First-principles data

With DFT-r2SCAN, we obtain for tetragonal TaNbCo$_{3}$Al$_{3}$ (space group P4mm) ((001) plane strained biaxially by +2%, remaining dimensions unchanged) a strain energy of 12.27 meV/atom and an average in-plane stress (σ$_{xx}$ + σ$_{yy}$)/2 (tensile > 0) of 7.013 GPa.